First-principles data

HSE06 run on LuAgTe2 [P-3m1, trigonal] finished: ΔEf = -1.04 eV per atom
LDA run on Ag2HgSI2 [Cmc21, orthorhombic] (remark: doubtful: it includes the strain energy of another functional's geometry) finished: ΔEf = -0.32 eV per atom
HSE06 run on Zr3Ta2AlC2 [P3m1, trigonal] (remark: doubtful: it includes the strain energy of another functional's geometry) finished: ΔEf = -0.57 eV per atom
r2SCAN run on SrRuZnP [P4/nmm, tetragonal] finished: ΔEf = -0.68 eV per atom
MS1 run on ordered AgTa0.25Nb0.75O3 [Im-3m, cubic] (remark: doubtful: it includes the strain energy of another functional's geometry) finished: ΔEf = -1.92 eV per atom
SCAN+rVV10 run on Sb4Te3SeBr4 [P3m1, trigonal] finished: ΔEf = -0.47 eV per atom
MACE-MPA-0 (machine-learned potential) run on ordered K1.75Li0.25O [P-43m, cubic] finished: ΔEf = -1.09 eV per atom
SevenNet-l3i5+D3(BJ) (machine-learned potential) run on Zn2SnGeO6 [R3] finished: ΔEf = -1.58 eV per atom
MACE-MPA-0 (machine-learned potential) run on Ta2Mn7FeCd2 [Pm, monoclinic] finished: ΔEf = 0.05 eV per atom
vdW-DF run on Ga4Al3P7 [I-4m2, tetragonal] (remark: doubtful: it includes the strain energy of another functional's geometry) finished: ΔEf = -0.57 eV per atom
r²SCAN+D3(BJ) run on W2MoSe2S2Te2 [Cm, monoclinic] finished: ΔEf = -0.58 eV per atom
HSE06 run on Sc5As4Se [I4/m, tetragonal] (remark: doubtful: it includes the strain energy of another functional's geometry) finished: ΔEf = -1.69 eV per atom
SevenNet-0 (machine-learned potential) run on Hf3Zr2C2N3 [I4mm] finished: ΔEf = -1.48 eV per atom
OFR2 run on FeCu2Al4 [I4/mmm, tetragonal] (remark: doubtful: it includes the strain energy of another functional's geometry) finished: ΔEf = -0.24 eV per atom
rev-vdW-DF2 run on Rb2LiHgF6 [Fm-3m] (remark: doubtful: it includes the strain energy of another functional's geometry) finished: ΔEf = -2.29 eV per atom
PBEsol run on MgSe2 [C2/m, monoclinic] finished: ΔEf = -0.73 eV per atom
HSE06 run on Ta2Mo4B3C [Amm2] (remark: doubtful: it includes the strain energy of another functional's geometry) finished: ΔEf = -0.30 eV per atom
HSE06 run on MgNb3O8 [Cm, monoclinic] finished: ΔEf = -2.74 eV per atom
LDA run on RbMo3Se3 [P63/m, hexagonal] (remark: doubtful: it includes the strain energy of another functional's geometry) finished: ΔEf = -0.72 eV per atom
MACE-MPA-0+D3(BJ) (machine-learned potential) run on CaMg2Hg3O6 [C2/m, monoclinic] finished: ΔEf = -1.78 eV per atom
OFR2 run on Pt3Sb2 [Ibam, orthorhombic] (remark: doubtful: it includes the strain energy of another functional's geometry) finished: ΔEf = -0.35 eV per atom
AM05 run on ScVO3 [R-3] (remark: doubtful: it includes the strain energy of another functional's geometry) finished: ΔEf = -2.91 eV per atom
PET-OMat-S (machine-learned potential) run on ordered Cu2ZnSnSe0.5S1.5Te2 [Cm, monoclinic] finished: ΔEf = -0.30 eV per atom
r2SCAN run on Ga3N2P [Cmc21, orthorhombic] finished: ΔEf = -0.47 eV per atom
r2SCAN run on BaPtTe [P63/mmc, hexagonal] finished: ΔEf = -1.30 eV per atom
r2SCAN run on Na2LaSbTe4 [P2/m, monoclinic] finished: ΔEf = -1.09 eV per atom
MACE-MPA-0 (machine-learned potential) run on Sn4BiAsP [P21/m, monoclinic] (remark: doubtful: it relaxed to a cell whose proportions differ from the given one's by over 8%) finished: ΔEf = 0.01 eV per atom
r2SCAN run on Ru3Ir3Co [R3m, rhombohedral] finished: ΔEf = 0.02 eV per atom
HSE06 run on Cs2SeTe2 [Cmc21, orthorhombic] finished: ΔEf = -0.84 eV per atom
TPSS run on Y2Cu2Te [P-6m2] finished: ΔEf = -0.70 eV per atom
HSE06+D3(BJ) run on IrPt2S6 [C2/m, monoclinic] (remark: doubtful: it includes the strain energy of another functional's geometry) finished: ΔEf = -0.45 eV per atom
PET-OMat-S (machine-learned potential) run on V2Ir3Zn [P4/mmm] finished: ΔEf = -0.44 eV per atom